First-principles data

Formula & Space group & System & Functional & Result & experiment \\
\hline
K2V3O8 & P4bm & (100) surface & r2SCAN & ionization energy 4.62 eV & - \\
CoPd$_3$Si$_8$ & Pm$\bar{3}$m & (100) facet, no spin & PBEsol & work function 4.62 eV & - \\
HfPt$_4$Zn$_3$ & I4/mmm & - & r2SCAN & energy of formation -0.70 eV/atom & - \\
KMo$_2$O$_8$Pr & C2/c & (110) facet & r2SCAN & surface energy 0.61 J/m2 & - \\
Hg$_3$In$_2$Se$_6$ & C2 & - & HSEsol & energy of formation -0.48 eV/atom & - \\
GaGe2Sb & I-42d & - & r2SCAN+rVV10 & bulk modulus 60 GPa & - \\
ordered CuGaTe$_{1.5}$S$_{0.5}$ & C2 & - & HSE06 & theoretical band gap 1.45 eV & - \\
Pd$_3$SbSn$_2$ & Pnma & - & r2SCAN+rVV10 & net moment 0.00 μB/atom & - \\
Fe$_{23}$O$_{25}$ & P$\bar{1}$ & - & r2SCAN+U & bulk modulus 170 GPa & Fe0.92O (alloy, NaCl structure (B1), Fm-3m): bulk modulus 147 GPa (298 K, isothermal, hydrostatic in neon, pressure derivative fixed at 4, x-ray diffraction compression) \\
ordered CdSiAs$_{0.5}$P$_{1.5}$ & C2 & - & the study of doping limits (r2SCAN, against HSE06's band edges) & n-type doping limit below the conduction-band bottom 0.01 eV; p-type doping limit above the valence-band top -0.04 eV & - \\
Ga$_{32}$O$_{47}$Se & C2 & - & B3LYP & theoretical band gap 3.36 eV & - \\
AsHgInSe & R3m & - & HSE06 & theoretical band gap 0.17 eV & - \\
Cu4Al4(TeO4)(SO4)7 & Cm & gap: own, wavelength: 589, thickness: 500 & r2SCAN with independent particles and r2SCANh's gap, at long wavelengths & long-wave refractive index by independent particles 1.68; long-wave birefringence by independent particles 0.031 & - \\
Ag$_2$BeSiTe$_4$ & I$\bar{4}$ & - & an optimally tuned hybrid (PBE-based) & tuned share of exact exchange at short range 32.2 %; spread of the Wannier function that it's tuned on 3.13 Å² & - \\
C$_3$Hf$_5$Sn$_2$ & R$\bar{3}$m & (01$\bar{1}$2) facet & r2SCAN & work function 3.69 eV & - \\
Ta$_2$N (tantalum heminitride) & P4/nmm & - & HSE06 & theoretical band gap 0.00 eV & Ta2N (hexagonal, P63/mmc): band gap 0 eV (metallic, no gap) \\